DFT results

Compound  Functional  Magnitude of ε_barrier [%]
Ga2AsSb on GaInAs2 at +2.5% strain, cation first  PBEsol  2.28
InP on Ga3InAs4 at +0.5% strain, cation first, with Se–Zn pairs  PBEsol  1.40
cation-initiated AlInAs2-on-AlIn3As4 heterostructure containing Ge–Ge atom pairs, with the substrate under +0.25% strain  PBEsol  2.01
CdS/GaAs heterostructure with a cation-first interface and +0% strain in GaAs  PBEsol  2.82
Al2Ga2P3As with its cation plane in contact with +1.25% strained silicon  PBEsol  0.0990
Al4AsSb3/In2PAs heterostructure with a cation-first interface and +0.9% strain in In2PAs  PBEsol  0.0150
GaInPSb/InAs heterostructure with a cation-first interface and −1% strain in InAs  PBEsol  0.658
In4PAs3 on AlGa3As4 at +0.5% strain, cation first  PBEsol  5.68
CdS on GaInAs2 at +0% strain, cation first  PBEsol  0.850
GaInAs2/GaAs heterostructure with a cation-first interface and +0% strain in GaAs  PBEsol  3.63
AlGaP2/GaInAs2 heterostructure with a cation-first interface and −1% strain in GaInAs2  PBEsol  6.61
In2PSb/GaSb heterostructure with a cation-first interface and +1.2% strain in GaSb  PBEsol  0.212